Computed values

Within ωB97X-D3(BJ), gaseous Cu(NEt2)⁻ (doublet, anion of: (diethylamido)copper) is found to have an interatomic distance d(Cu-N) of 1.925 Å.
the gas-phase ligand exchange Cu(Me-amd) + AlH3 → CuH + AlH2(Me-amd) (Me-amd: N,N'-dimethylacetamidinate) was studied in ωB97X-D3(BJ), where its length of the reacting Cu–N bond in the first reactant equals 2.03 Å, its Mayer bond order of the reacting Cu-N bond in the first reactant equals 0.94, its Hirshfeld atomic charge on copper in reactant 1 equals 0.38 e, its internuclear distance of the reacting Al–H bond in the second reactant equals 1.59 Å, its second-reactant Mayer bond order for the Al–H bond that undergoes reaction equals 0.95 and its q(Al) (Hirshfeld, second reactant) equals 0.49 e.
Within ωB97X-D3(BJ), the reactant complex of the gas-phase ligand exchange Cu(iPr-amd) + BH3 → CuH + BH2N(C(CH3)(NCH(CH3)2))(CH(CH3)2) (singlet; iPr-amd: N,N'-diisopropylacetamidinate) is found to have an interatomic distance R(Cu-N) for the bond cleaved during the reaction of 1.94 Å, a Cu–N Mayer BO (bond cleaved in the reaction) of 1.07, an interatomic distance R(B-H) for the bond cleaved during the reaction of 1.32 Å, a B–H Mayer BO (bond cleaved in the reaction) of 0.53, a distance between the Cu and H atoms that become bonded in the reaction of 1.61 Å and a Cu-H Mayer bond order (bond formed by the reaction) of 0.41.
the transition state of the gas-phase silylation Cu(iPr-amd) + SiH4 → Cu(SiH3) + HiPr-amd (singlet path; HiPr-amd: N,N'-diisopropylacetamidine, iPr-amd: N,N'-diisopropylacetamidinate) was studied in ωB97X-D3(BJ), where its length of the Cu-N bond being cleaved equals 1.89 Å, its Cu-N Mayer bond order (breaking bond) equals 0.70, its length of the H-Si bond being cleaved equals 1.74 Å, its H-Si Mayer bond order (breaking bond) equals 0.66, its incipient Cu–Si bond distance equals 2.33 Å and its Mayer bond order between the bond-forming Cu and Si atoms equals 0.56.
the transition state of the gas-phase silylation Cu(iPr-amd) + Si2H6 → Cu(SiH3) + SiH3N(C(CH3)(NCH(CH3)2))(CH(CH3)2) (singlet path; iPr-amd: N,N'-diisopropylacetamidinate) was studied in ωB97X-D3(BJ), where its length of the Cu-N bond being cleaved equals 1.91 Å, its Cu-N Mayer bond order (breaking bond) equals 0.68, its silicon–silicon separation in the breaking bond equals 2.63 Å, its Mayer bond order (MBO) of the Si–Si bond being broken equals 0.47, its incipient Cu–Si bond distance equals 2.27 Å and its Mayer bond order between the bond-forming Cu and Si atoms equals 0.64.
Within ωB97X-D3(BJ), an intermediate of the gas-phase ligand exchange Cu(iPr-amd) + Al(CH3)3 → Cu(CH3) + Al(iPr-amd)(CH3)2 (singlet, with both the old and the new bonds; iPr-amd: N,N'-diisopropylacetamidinate) is found to have an interatomic distance R(Cu-N) for the bond cleaved during the reaction of 1.90 Å, a Cu–N Mayer BO (bond cleaved in the reaction) of 0.61, an interatomic distance R(Al-C) for the bond cleaved during the reaction of 2.42 Å, an Al–C Mayer BO (bond cleaved in the reaction) of 0.36, a distance between the Cu and C atoms that become bonded in the reaction of 1.94 Å and a Cu-C Mayer bond order (bond formed by the reaction) of 0.82.
Within ωB97X-D3(BJ), the gas-phase ligand exchange Cu(iPr-amd) + Al(CH3)2Cl → CuCl + Al(iPr-amd)(CH3)2 (iPr-amd: N,N'-diisopropylacetamidinate) is found to have a length of the reacting Cu–N bond in the first reactant of 2.02 Å, a Mayer bond order of the reacting Cu-N bond in the first reactant of 0.97, a Hirshfeld atomic charge on copper in reactant 1 of 0.36 e, an internuclear distance of the reacting Al–Cl bond in the second reactant of 2.11 Å, a second-reactant Mayer bond order for the Al–Cl bond that undergoes reaction of 1.14 and a q(Al) (Hirshfeld, second reactant) of 0.58 e.
Within ωB97X-D3(BJ), the product complex of the gas-phase protolysis Cu(Me-amd) + CH3OH → Cu(CH3O) + HMe-amd (singlet; HMe-amd: N,N'-dimethylacetamidine, Me-amd: N,N'-dimethylacetamidinate) is found to have an interatomic distance R(Cu-N) for the bond cleaved during the reaction of 1.90 Å, a Cu–N Mayer BO (bond cleaved in the reaction) of 0.61, an interatomic distance R(H-O) for the bond cleaved during the reaction of 5.49 Å, a H–O Mayer BO (bond cleaved in the reaction) of 0.00, a distance between the Cu and O atoms that become bonded in the reaction of 1.80 Å and a Cu-O Mayer bond order (bond formed by the reaction) of 0.84.
gaseous Cu(iPr-fmd) (iPr-fmd: N,N'-diisopropylformamidinato) was studied in PBE0-D3(BJ), where its Cu-N bond distance, center to ligand equals 2.011 Å, its IAO partial charge of the central Cu atom equals 0.61 e and its Bader charge of the central Cu atom equals 0.58 e.
the transition state of the gas-phase ligand exchange Cu(iPr-amd) + AlCl3 → CuCl + Al(iPr-amd)Cl2 (singlet path, step 2 of 2; iPr-amd: N,N'-diisopropylacetamidinate) was studied in ωB97X-D3(BJ), where its interatomic distance R(Cu-N) for the bond cleaved during the reaction equals 2.64 Å, its Cu–N Mayer BO (bond cleaved in the reaction) equals 0.04, its interatomic distance R(Al-Cl) for the bond cleaved during the reaction equals 2.28 Å, its Al–Cl Mayer BO (bond cleaved in the reaction) equals 0.69, its distance between the Cu and Cl atoms that become bonded in the reaction equals 2.29 Å and its Cu-Cl Mayer bond order (bond formed by the reaction) equals 0.53.
the reactant complex of the gas-phase ligand exchange Cu(Me-amd) + Si2H6 → CuH + CH3NC(CH3)N(CH3)SiH2SiH3 (singlet; Me-amd: N,N'-dimethylacetamidinate) was studied in ωB97X-D3(BJ), where its interatomic distance R(Cu-N) for the bond cleaved during the reaction equals 1.99 Å, its Cu–N Mayer BO (bond cleaved in the reaction) equals 1.06, its interatomic distance R(Si-H) for the bond cleaved during the reaction equals 1.49 Å, its Si–H Mayer BO (bond cleaved in the reaction) equals 0.93, its distance between the Cu and H atoms that become bonded in the reaction equals 2.87 Å and its Cu-H Mayer bond order (bond formed by the reaction) equals 0.00.
Within PBE0-D3(BJ), gaseous [Cu(iPr-amd)]2 (iPr-amd: N,N'-diisopropylacetamidinato) is found to have a Cu-N bond distance, center to ligand of 1.878 Å, an IAO partial charge of the central Cu atom of 0.53 e, a Bader charge of the central Cu atom of 0.53 e and a distance between the two central atoms of 2.422 Å.
the gas-phase reaction CuI + N2H4 → Cu(NH2NH) + HI was studied in ωB97X-D3(BJ), where its d(Cu–N) of the new bond in the first product equals 1.84 Å, its BO_Mayer(Cu–N) of the new bond in product 1 equals 1.08, its partial atomic charge (Hirshfeld) on Cu in product 1 equals 0.32 e, its newly formed H–I bond distance in product 2 equals 1.61 Å and its Mayer bond index for the H-I bond formed in the second product equals 0.99.
Within ωB97X-D3(BJ), the transition state of the gas-phase ligand exchange Cu(dmap)2 + AlH3 → CuH(dmap) + AlH2(dmap) (doublet path; dmap: 1-dimethylamino-2-propoxide) is found to have a length of the Cu-N bond being cleaved of 2.10 Å, a Cu-N Mayer bond order (breaking bond) of 0.57, a length of the Al-H bond being cleaved of 1.71 Å, an Al-H Mayer bond order (breaking bond) of 0.57, an incipient Cu–H bond distance of 1.75 Å and a Mayer bond order between the bond-forming Cu and H atoms of 0.44.
Within ωB97X-D3(BJ), gaseous Cu(NH2)⁻ (doublet, anion of: amidocopper) is found to have an interatomic distance d(Cu-N) of 1.903 Å.
gaseous Cu(N2)⁺ (singlet, cation of: (dinitrogen)copper) was studied in ωB97X-D3(BJ), where its Cu–N interatomic distance (central atom to ligand) equals 1.964 Å.
the product complex of the gas-phase protolysis Cu(dmap)2 + HCl → Cu(dmap)Cl + Hdmap (doublet; Hdmap: 1-dimethylamino-2-propanol, dmap: 1-dimethylamino-2-propoxide) was studied in ωB97X-D3(BJ), where its interatomic distance R(Cu-N) for the bond cleaved during the reaction equals 2.14 Å, its Cu–N Mayer BO (bond cleaved in the reaction) equals 0.48, its interatomic distance R(H-Cl) for the bond cleaved during the reaction equals 2.39 Å, its H–Cl Mayer BO (bond cleaved in the reaction) equals 0.09, its distance between the Cu and Cl atoms that become bonded in the reaction equals 2.27 Å and its Cu-Cl Mayer bond order (bond formed by the reaction) equals 0.78.